Formula & Case & Functional & Remark & Quadrupole coupling C_Q of ⁶⁷Zn [MHz] \\
\hline
amorphous phase of InGaZnO$_{4}$ (270 K/ps quench) & Zn atom (bonded to 4 O; 2.70 Å from the defect) at interstitial H (charge -1; as a hydroxyl; nearest metals Zn at 2.4 Å, Ga at 2.4 Å, Ga at 2.5 Å, In at 2.7 Å and Zn at 2.7 Å) & HSE06 on r²SCAN geometries & such values missed their lab check; a learned potential made the glass; the structure isn't a minimum in HSE06; it may ionize in a larger cell; metals trap two of the electrons, and in HSE06 such forms are almost never as stable as charge +1 & 15.6 \\